Computed values

formula; symmetry; case; functional; remark; conduction band minimum below the vacuum level [eV]; measured
monoclinic GaCl (gallium monochloride); No. 12; isolated sheet, 3-layer slab; HSE06+D3; -; 3.67; -
(11-20)-oriented trigonal CuBaTeO6 surface; No. 149; thickness t = 10.3 Å; r²SCAN; -; 6.91; -
rhombohedral Lu2O3 (lutetia); No. 167; (0001) slab, thickness t = 9.8 Å; HISS; -; 0.92; Lu2O3 (Ia-3): electron affinity = 2 eV
YFBr2; -; neutral Br vacancy in a sheet, 36-atom cell; AM05; doubtful; 3.42; -
orthorhombic ordered ScOCl0.5Br0.5; No. 25; isolated sheet, 3-layer slab; r²SCAN+D3(BJ); doubtful; 4.21; -
(11-20)-oriented trigonal ordered In0.5Ga1.5NAs surface; No. 156; thickness t = 7.2 Å; r²SCAN; -; 4.26; -
ordered W0.5Mo0.5S0.5Se1.5; -; neutral Se vacancy defect (Vac_Se) (site 1 of 3) in a sheet, 36-site supercell; HISS; doubtful; 4.42; -
(100)-oriented tetragonal RhLaNP surface; No. 129; thickness t = 3.9 Å; r²SCAN; -; 2.78; -
(11-20)-oriented rhombohedral ScKS2 surface; No. 166; thickness t = 9.5 Å; HSE; -; 2.28; -
AgCoCl3; -; sheet; HSE; -; 4.40; -
monoclinic ordered Hf0.8Zr0.2Se2; No. 12; isolated sheet, 2-layer slab; r²SCAN; -; 5.03; -
(11-20)-oriented trigonal SnCa2Te3 surface; No. 164; thickness t = 11.1 Å; GGA-PBEsol; -; 3.31; -
(010)-oriented monoclinic CdCu2GeS3Se surface; No. 8; thickness t = 7.8 Å; GGA-PBEsol; -; 4.25; -
tetragonal AgBO2 (silver metaborate); No. 122; (110) slab, thickness t = 14.8 Å; GGA-PBEsol; -; 4.50; -
trigonal Hf3S4Se2; No. 157; isolated sheet, 1-layer-thick film; rev-vdW-DF2; doubtful; 5.20; -
CrOCl; Pmmn; sheet, 1 layer; HSE; -; 4.35; -
(100)-oriented tetragonal Hg3BeS4 surface; No. 121; thickness t = 14.0 Å; r²SCAN; -; 5.69; -
(11-20)-oriented rhombohedral barium bismuthate surface; No. 148; thickness t = 6.2 Å; GGA-PBEsol; -; 4.43; -
MnTeMoO6; -; isolated sheet; GGA-PBEsol; -; 4.88; -
(100)-oriented TlSe-type thallium monosulfide surface; -; thickness t = 11.5 Å; LDA; -; 4.84; -
rhombohedral HfTeHI; No. 160; isolated sheet, 1-layer-thick film; TASK; doubtful; 1.84; -
(11-20)-oriented trigonal BiHgCsF6 surface; No. 149; thickness t = 9.4 Å; HSE12+SOC; -; 2.81; -
SbSeO; -; substitutional S on the Sb site (S_Sb) in a sheet, 1/10 substitution; GGA-PBEsol; doubtful; 4.44; -
orthorhombic PbZrF6 (lead hexafluorozirconate); No. 67; (110) slab, thickness t = 15.6 Å; vdW-DF-C09; -; 3.29; -
MgPSe3; -; substitutional Bi on the Se site (Bi_Se) in a sheet, 1/24 substitution; rev-vdW-DF2; doubtful; 5.06; -
orthorhombic SnZrS4; No. 26; isolated sheet, 2-layer slab; LAK; -; 6.06; -
Sc2Se3 (scandium(III) selenide); -; substitutional Y on the Sc site (Y_Sc) in a sheet, 1/14 substitution; r²SCAN; -; 4.82; -
(100)-oriented tetragonal Al2InP2Sb surface; No. 119; thickness t = 8.2 Å; GGA-PBEsol; -; 4.21; -
(100)-oriented monoclinic B5As3Sb2 surface; No. 5; thickness t = 11.7 Å; HSE; -; 4.95; -
(10-10)-oriented rhombohedral ordered MgSe0.5Te0.5 surface; No. 166; thickness t = 10.4 Å; LDA; -; 4.03; -
(100)-oriented tetragonal Cs2GeCl5Br surface; No. 107; thickness t = 14.7 Å; HSE; -; 4.27; -
monoclinic ordered In0.875Ga0.125Se0.625S0.375; No. 6; isolated sheet, 2-layer slab; HISS; doubtful; 4.14; -